According to DFT (r2SCAN), a Ga vacancy with added 2 H near the interface of Al2O3 on GaN(0001) (3.4 Å into the GaN from interface 1, the Ga face, (0001), of GaN against Al2O3) (remark: one site in one model; a metastable level in HSE06; includes a wider rearrangement of the stack; the same calculation in HSE06 missed its lab check) has a trap energy ET − EV for the +2/+1 transition, with respect to the GaN valence band of 1.21 eV and a trap energy ET − EV for the +1/0 transition, with respect to the GaN valence band of 0.02 eV.
At the HISS level, a near-interface Ga dangling bond with three N back-bonds at Si3N4/GaN(1-100) (at a depth of 0.6 Å in the GaN from interface 1) (remark: one site in one model; the same calculation in HSE06 failed its lab check on Si and SiC) shows a trap energy ET − EV for the +1/0 transition, with respect to the GaN valence band of 3.48 eV.
According to hybrid DFT (HSE06), an N vacancy near the interface of HfO2 on GaN(0001) (3.5 Å into the GaN from interface 2, the N face, (000-1), of GaN against HfO2, at a site bonded to 4 Ga) (remark: one site in one model; one charge is only metastable; this method missed its lab check) has a trap energy ET − EV for the +1/0 transition, with respect to the GaN valence band of 3.27 eV, a (+1/0) charge transition level below the CBM of GaN of -0.06 eV, a trap energy ET − EV for the +1/0 transition, with respect to the a-HfO2 valence band of 3.92 eV and a CTL (+1/0) depth below the a-HfO2 CBM of 1.64 eV.
According to hybrid DFT (HSE06), F replacing N near the interface of SiO2 on the polar GaN surfaces (d = 3.2 Å into GaN, interface 1: Ga-polar GaN(0001)/SiO2) (remark: one site in one model; this method missed its lab check) has a trap energy ET − EV for the +2/0 transition, with respect to the GaN valence band of 2.52 eV.
According to DFT (r2SCAN), an N vacancy with added 2 H near the interface of pseudomorphic Al0.25Ga0.75N on GaN(0001) (d = 1.6 Å into GaN, interface 1: Ga-polar GaN(0001)/Al0.25Ga0.75N) (remark: one site in one model; one charge is only metastable; its depth differs with its charge; the same calculation in HSE06 missed its lab check) has a trap energy ET − EV for the +2/+1 transition, with respect to the GaN valence band of -0.78 eV.